First-principles data

formula & system & method & remark & result \\
\hline
hydroxyl-covered monoclinic HfO$_2$(001) with 7.6 bridged OH groups per nm² & band of the O-H stretch of hydrogen-bonded OH bonded to two Hf (one mode per cell) at the reacting site before the step O-H* + O-MoO2Cl* → (O)2MoO2* + HCl (earlier: MoO2Cl2 binds at O-H and loses Cl as HCl), 1.1 nm² cell & PBEsol & - & average interatomic distance in the bonds that stretch 1.034 Å \\
pristine Mo(110) slab & band of the symmetric Mo-Si stretch of SiH bonded to three Mo (one mode per cell) at the reacting site before the step Cl* + SiH3* → SiH3Cl (earlier: SiH3Cl dissociates at its bond to Cl), 1.1 nm² cell & rev-vdW-DF2 & - & average interatomic distance in the bonds that stretch 2.549 Å \\
α-cristobalite SiO$_2$(101) surface with 4.9 single silanol groups per nm² & band of the O-H stretch of weakly hydrogen-bonded OH bonded to Si (the higher in wavenumber of 2 such; one mode per cell) at the reacting site after the step O-MoOCl3* + NH3 → O-MoOCl2(NH2)* + HCl (earlier: MoOCl4 binds at O-H and loses Cl as HCl), 1.6 nm² cell & PBEsol & the product may have lower forms & average interatomic distance in the bonds that stretch 0.978 Å \\
amorphous InGaZnO4 with 6.9 OH per nm² & band of the O-H stretch of weakly hydrogen-bonded OH bonded to Ga and In (one mode per cell) at the reacting site after the step O-H* + O-Si(SiCl3)Cl2* → (O)2Si(SiCl3)Cl* + HCl (earlier: Si2Cl6 binds at O-H and loses Cl as HCl; SiCl3 = trichlorosilyl), 1.2 nm² cell & r2SCAN+rVV10 & one small patch, and a learned potential made the glass; the product may have lower forms & average interatomic distance in the bonds that stretch 0.968 Å; interatomic force constant along the bond axis, from the Cartesian Hessian 47.3 eV/Å²; d(H···Cl) 2.58 Å \\
NH$_2$/NH-terminated β-Si$_3$N$_4$(0001) (6.0 NH$_2$ nm⁻², 6.0 NH nm⁻²) & band of the N-C stretch of CH3 bonded to N (mixed with the C-C stretch of CH3 bonded to C; the 3rd highest in wavenumber of 3 such; 2 modes per cell) at the reacting site after the step N-H* + Hf(NEtMe)4 → N-Hf(NEtMe)3* + HNEtMe, 1.5 nm² cell & PBEsol & the product may have lower forms & average interatomic distance in the bonds that stretch 1.452 Å \\
otherwise H-terminated Si(110) & band of the Ge-Si stretch of SiH3 bonded to Ge (one mode per cell) at the reacting site before the step SiH3* → SiH* + H2(g) (at two bonded surface atoms (Ge-SiH3 and Ge-H)), 1.3 nm² cell & PBEsol & - & average interatomic distance in the bonds that stretch 2.391 Å \\
hydroxylated α-Al$_2$O$_3$(0001) surface with 15.3 bridging OH groups per nm² & band of the symmetric C-H stretch of CH3 bonded to Al (2 modes per cell) at the reacting site after the step O-SiMe3* + AlMe3 → O-AlMe2* + SiMe4 (earlier: SiMe3(NMe2) binds at O-H and loses NMe2 as HNMe2), 1.4 nm² cell & r2SCAN+rVV10 & the product may have lower forms & average interatomic distance in the bonds that stretch 1.099 Å; interatomic force constant along the bond axis, from the Cartesian Hessian 29.1 eV/Å² \\